First-principles data

At the r²SCAN+rVV10 level, Sn15ReTe16 (R3m) (remark: the magnetic order is undecided) shows a largest atomic moment of 0.65 μB, a magnetisation of 0.01 T, a size of the spin polarisation at Fermi level of 50 % and a lead of parallel spins over the best other order of 0.0 meV per magnetic atom.

At the r²SCAN+U level, Ba₁₆Co₁₅GaO₄₈ (P-1) shows a largest atomic moment of 1.32 μB, a magnetisation of 0.04 T and a lead of parallel spins over the best other order of -3 meV per magnetic atom.

At the r2SCAN meta-GGA level, Y3U2O10 (C2/m) (remark: the magnetic order is undecided) shows a largest atomic moment of 0.49 μB, a magnetisation of 0.06 T and a lead of parallel spins over the best other order of 0.0 meV per magnetic atom.

According to r2SCAN meta-GGA, Mn₂FeB₂ (P4/mbm) has a largest atomic moment of 2.37 μB, a magnetisation of 1.71 T, a size of the spin polarisation at Fermi level of 43 % and a lead of parallel spins over the best other order of 50 meV per magnetic atom.

At the r²SCANh level, Ba24Hf5ReO36 (P-3) (remark: the magnetic order is undecided) shows a largest atomic moment of 1.45 μB and a magnetisation of 0.03 T.

According to r2SCAN meta-GGA, Zn₃Mn₂Ta₄O₁₆ (P1) has a largest atomic moment of 3.26 μB, a magnetisation of 0.00 T and a lead of parallel spins over the best other order of -16 meV per magnetic atom.

At the r2SCAN meta-GGA level, Sr32TiV7N32 (P1) (remark: the magnetic order is undecided) shows a largest atomic moment of 0.03 μB and a magnetisation of 0.01 T.

According to r2SCAN meta-GGA, Sr₅Ag₂ (C2/c) has a largest atomic moment of 0.01 μB, a magnetisation of 0.01 T and a size of the spin polarisation at Fermi level of 2 %.

According to r2SCAN meta-GGA, CrBe16Sn7Ge8As32 (P-4) has a largest atomic moment of 2.66 μB, a magnetisation of 0.00 T and a lead of parallel spins over the best other order of -14 meV per magnetic atom.

At the r²SCAN+rVV10 level, Mo₃I₈ (P-3m1) (remark: the magnetic order is undecided) shows a largest atomic moment of 2.11 μB, a magnetisation of 0.00 T, a size of the spin polarisation at Fermi level of 0.00 % and a lead of parallel spins over the best other order of -2 meV per magnetic atom.

According to r2SCAN meta-GGA, Ti2TaMo2 (I4/mmm) (remark: the magnetic order is undecided) has a largest atomic moment of 0.32 μB, a magnetisation of 0.11 T, a size of the spin polarisation at Fermi level of 12 % and a lead of parallel spins over the best other order of 1 meV per magnetic atom.

According to r2SCAN meta-GGA, MnPd₈Te₂ (C2/m) has a largest atomic moment of 4.26 μB, a magnetisation of 0.00 T, a size of the spin polarisation at Fermi level of 0.00 % and a lead of parallel spins over the best other order of -6 meV per magnetic atom.